DFT results

CsGd2Ag3Te5 [Cmcm]
functional: r2SCAN+rVV10
hole mass (along a): 0.21 m_e
hole mass (along c): 0.74 m_e
hole mass (along b): 1.6 m_e